{"formula": "Re_5 on clean β-Mo2N(001)", "case": "lowest flat-lying form", "xc": "DFT-PBEsol", "r_min(Re-Re) within the cluster [Å]": 2.39, "distance to the nearest surface N atom [Å]": 1.97, "overall charge state of the cluster from Bader charge analysis [e]": -0.68, "sum of the Hirshfeld spin moments of the cluster atoms [μB]": 0.0, "cluster–substrate binding energy excluding the relaxation of the detached cluster (positive = bound) [eV]": 18.30}
{"formula": "6-atom Re cluster on the bare RuAl(110) surface", "case": "lowest flat-lying form", "xc": "DFT-PBEsol", "r_min(Re-Re) within the cluster [Å]": 2.31, "distance to the nearest surface Ru atom [Å]": 2.39, "overall charge state of the cluster from Bader charge analysis [e]": -1.23, "sum of the Hirshfeld spin moments of the cluster atoms [μB]": 0.0, "cluster–substrate binding energy excluding the relaxation of the detached cluster (positive = bound) [eV]": 21.30}
{"formula": "a 5-atom Re cluster on bare cubic TaN(100), distorted", "case": "lowest flat-lying form", "xc": "DFT-PBEsol", "remark": "a soft, vacancy-free slab, unlike the real crystal; the flat form isn't level", "r_min(Re-Re) within the cluster [Å]": 2.42, "distance to the nearest surface N atom [Å]": 1.99, "overall charge state of the cluster from Bader charge analysis [e]": -0.47, "sum of the Hirshfeld spin moments of the cluster atoms [μB]": 0.0, "cluster–substrate binding energy excluding the relaxation of the detached cluster (positive = bound) [eV]": 15.11}
{"formula": "adsorbed Re cluster of size n = 4 on Cu(100)", "case": "lowest heaped or upright form", "xc": "r²SCAN+rVV10", "remark": "the heaped form may be barely stable, or a saddle", "r_min(Re-Re) within the cluster [Å]": 2.29, "distance to the nearest surface Cu atom [Å]": 2.47, "overall charge state of the cluster from Bader charge analysis [e]": 0.25, "sum of the Hirshfeld spin moments of the cluster atoms [μB]": 1.9, "cluster–substrate binding energy excluding the relaxation of the detached cluster (positive = bound) [eV]": 9.21}
{"formula": "a 5-atom Re cluster on bare monoclinic HfO2(-111)", "case": "lowest flat-lying form", "xc": "r²SCAN+rVV10", "remark": "the flat form isn't level", "r_min(Re-Re) within the cluster [Å]": 2.33, "distance to the nearest surface O atom [Å]": 2.02, "overall charge state of the cluster from Bader charge analysis [e]": 0.57, "sum of the Hirshfeld spin moments of the cluster atoms [μB]": 1.1, "cluster–substrate binding energy excluding the relaxation of the detached cluster (positive = bound) [eV]": 9.03}